DFT results

1. Zn3Cd (Pm-3m): optB88-vdW volume 17.4 Å³ per atom
2. BaTeF6 (C2/m): DFT-r2SCAN bulk modulus 10 GPa